Formula & System & Functional & Remark & Energy relative to 0.75 wurtzite ZnO + 0.25 wurtzite BeO [meV per formula unit] \\
\hline
B1 ZnO with 4 substitutional Be on the Zn sublattice per 16-formula-unit supercell & quasi-random site occupation (one cell), zero-stress geometry & HSE06 on r²SCAN+rVV10 geometries & not checked against measurements; the rock-salt cell is probably only metastable; the rock-salt cell is far from its ideal form; functionals give different forms of the rock-salt cell & 448.9 \\